{"compound": "rhombohedral HfCaO3", "space_group": "#148", "method": "r²SCAN", "self-trapping energy of the electron polaron [eV]": 0.40, "electron polaron level depth (E_CBM − ε_pol) [eV]": 1.44, "Hf-centered electron polaron level depth [eV]": 1.44}
{"compound": "Ca5Zn7Mo6O30", "space_group": "P-1", "method": "r²SCAN", "self-trapping energy of the electron polaron [eV]": 1.14, "electron polaron level depth (E_CBM − ε_pol) [eV]": 2.29, "electron self-trapping energy at a metal or metalloid site [eV]": 1.14}
{"compound": "monoclinic MoK2O4", "space_group": "#12", "method": "r²SCAN", "self-trapping energy of the electron polaron [eV]": 1.00, "electron polaron level depth (E_CBM − ε_pol) [eV]": 2.32, "Mo-centered electron polaron level depth [eV]": 2.32}
{"compound": "rhombohedral Sn5P6O24", "space_group": "#146", "method": "r²SCAN", "self-trapping energy of the electron polaron [eV]": 1.35, "electron polaron level depth (E_CBM − ε_pol) [eV]": 3.12, "Sn-centered electron polaron level depth [eV]": 3.12}
{"compound": "triclinic Lu2BiScB4O12", "space_group": "#1", "method": "r²SCAN", "self-trapping energy of the electron polaron [eV]": 1.46, "electron polaron level depth (E_CBM − ε_pol) [eV]": 3.11, "electron self-trapping energy at a metal or metalloid site [eV]": 1.46}
{"compound": "trigonal TaBaSbO6", "space_group": "#149", "method": "r²SCAN", "self-trapping energy of the electron polaron [eV]": 0.25, "electron polaron level depth (E_CBM − ε_pol) [eV]": 1.41, "electron self-trapping energy at a metal or metalloid site [eV]": 0.25}
{"compound": "alpha-V2O5", "space_group": "Pmmn", "method": "r2SCAN+rVV10", "self-trapping energy of the electron polaron [eV]": 0.14, "electron polaron level depth (E_CBM − ε_pol) [eV]": 0.49}
{"compound": "orthorhombic PbCd5O10B2", "space_group": "#62", "method": "r²SCAN", "remark": "no self-trapped carrier was found", "self-trapping energy of the electron polaron [eV]": 0.00}